First-principles data

We ran r²SCAN on Ca1 Cu2 Ni1 (R-3m) and found that its occupation n_3d per Ni atom is 9.1, its E_F-referenced center of mass of the occupied Ni 3d partial DOS is -1.42 eV, its occupation n_3d per Cu atom is 9.8 and its E_F-referenced center of mass of the occupied Cu 3d partial DOS is -3.24 eV.

When Ga1 N1 Ti3 (P4/mbm) is calculated with r²SCAN, the occupation n_2p per N atom is 4.2 and the E_F-referenced center of mass of the occupied N 2p partial DOS is -5.48 eV.

When S6 Sb1 Y3 (Cmc2_1) is calculated with r²SCAN, the occupation n_4d per Y atom is 1.7, the occupation n_5s per Sb atom is 1.9, the VBM-referenced center of mass of the occupied Sb 5s partial DOS is -8.30 eV, the occupation n_5p per Sb atom is 2.3, the occupation n_3p per S atom is 4.7 and the VBM-referenced center of mass of the occupied S 3p partial DOS is -2.60 eV.

We ran r²SCAN on BaSrCaMgSi2O8 (P3m1) and found that its occupation n_5p per Ba atom is 5.9, its VBM-referenced center of mass of the occupied Ba 5p partial DOS is -10.04 eV, its occupation n_3p per Si atom is 0.9, its VBM-referenced center of mass of the occupied Si 3p partial DOS is -3.55 eV, its occupation n_2p per O atom is 5.3 and its VBM-referenced center of mass of the occupied O 2p partial DOS is -2.05 eV.

When MgZrO3 (magnesium zirconium trioxide) (R3c) is calculated with r²SCAN, the occupation n_4d per Zr atom is 1.8, the VBM-referenced center of mass of the occupied Zr 4d partial DOS is -2.64 eV, the occupation n_2p per O atom is 5.1 and the VBM-referenced center of mass of the occupied O 2p partial DOS is -1.55 eV.

When Ge1 Mn2 Zn1 (P4/mmm) is calculated with r²SCAN, the occupation n_3d per Mn atom is 5.8, the E_F-referenced center of mass of the occupied Mn 3d partial DOS is -2.64 eV, the occupation n_3d per Zn atom is 9.9, the E_F-referenced center of mass of the occupied Zn 3d partial DOS is -7.70 eV, the occupation n_4s per Ge atom is 1.6 and the E_F-referenced center of mass of the occupied Ge 4s partial DOS is -9.44 eV.

When Ag1 Al1 Pd1 Sc1 (F-43m) is calculated with r²SCAN, the occupation n_3d per Sc atom is 1.8, the E_F-referenced center of mass of the occupied Sc 3d partial DOS is -2.41 eV, the occupation n_4d per Pd atom is 9.3, the E_F-referenced center of mass of the occupied Pd 4d partial DOS is -3.50 eV, the occupation n_4d per Ag atom is 9.7 and the E_F-referenced center of mass of the occupied Ag 4d partial DOS is -5.75 eV.

We ran r2SCAN+rVV10 on Sb6 Sn1 Te10 (R-3m) and found that its occupation n_5s per Sn atom is 1.9, its VBM-referenced center of mass of the occupied Sn 5s partial DOS is -6.37 eV, its occupation n_5p per Sn atom is 2.0, its occupation n_5s per Sb atom is 1.9, its VBM-referenced center of mass of the occupied Sb 5s partial DOS is -9.24 eV and its occupation n_5p per Sb atom is 2.8.

When Gd1 Te4 Th1 (Imm2) is calculated with r2SCAN+rVV10, the occupation n_5d per Gd atom is 2.0, the occupation n_4f per Gd atom is 7.1, the E_F-referenced center of mass of the occupied Gd 4f partial DOS is -6.01 eV, the occupation n_6d per Th atom is 2.6, the occupation n_5f per Th atom is 0.6 and the E_F-referenced center of mass of the occupied Th 5f partial DOS is -2.12 eV.

When Ba2 Nb3 O12 W1 (R-3m) is calculated with r2SCAN+U, the occupation n_2p per O atom is 4.9 and the VBM-referenced center of mass of the occupied O 2p partial DOS is -4.10 eV.

We ran r²SCAN on LaRhGeF (P4/nmm) and found that its occupation n_4s per Ge atom is 1.4, its E_F-referenced center of mass of the occupied Ge 4s partial DOS is -9.24 eV, its occupation n_4p per Ge atom is 2.8, its E_F-referenced center of mass of the occupied Ge 4p partial DOS is -3.21 eV, its occupation n_2p per F atom is 5.5 and its E_F-referenced center of mass of the occupied F 2p partial DOS is -7.66 eV.

We ran r2SCAN+rVV10 on Br6 Cs1 Cu1 Tc1 (P312) and found that its occupation n_4p per Br atom is 5.4 and its VBM-referenced center of mass of the occupied Br 4p partial DOS is -3.33 eV.